formula, space group, case, method, remark, result
O vacancy with added 2 H near the interface of SiO2 on the polar faces of 4H-SiC, -, "5.0 Å inside the amorphous SiO₂ layer from interface 1, which it forms with the Si face ((0001)) of 4H-SiC", HISS, one site in one model; a metastable level in HSE06; the passivant doesn't stay bonded at the defect; the same calculation in HSE06 missed its lab check, transition level above valence band of 4H-SiC (+4/+3) 0.15 eV; transition level above valence band of 4H-SiC (+2/+1) 2.17 eV
the reaction CH3OH* → CH3* + OH* on Ru(0001) precovered with 1.9 (Cp) per nm², -, 1.59 nm² cell, rev-vdW-DF2, this method missed its lab check on clean surfaces' barriers, activation barrier from the adsorbed reactant 1.62 eV; reverse activation barrier from the separately adsorbed products 2.52 eV; energy of the transition state relative to the gas-phase reactant 1.03 eV
wurtzite gallium nitride, P6₃mc, "pair made of silicon incorporated on the gallium sublattice and cadmium incorporated on the gallium sublattice, charge +1, spin 1/2, about C1 symmetry, nucleus: N with 3 Ga at 1.90 to 1.93 Å and 1 Cd at 2.13 Å, 3.53 Å from the atom with the most spin", PBEsol on HSE06 geometries, -, isotropic ¹⁴N hyperfine coupling a 1.37 MHz; axial ¹⁴N hyperfine coupling b (A∥ = a + 2b) 3.12 MHz; quadrupole coupling eQVzz/h of ¹⁴N 0.57 MHz; net spin on the atom (in its Voronoi cell) 0.062 electrons
Si₄₀O₇₀ model of amorphous SiOₓ with x = 1.75, -, "reaction Si-Si + HCl → Si-Cl + H-Si of one molecule with one Si-Si bond, at one 2.35 Å bond picked for a low transition state, with the attacked Si bonded to 3 O and 1 Si, and the leaving Si to 3 O and 1 Si at angles of 105°, 112° and 116° to the bond, with the molecule beside it, before it reacts", r²SCAN+rVV10, the glass is a bond-switching model, Bader charge of the attacked Si 2.51 e; Bader charge of the leaving Si 2.48 e; Bader charge of the molecule's Cl -0.35 e; Bader charge of the transferred H 0.35 e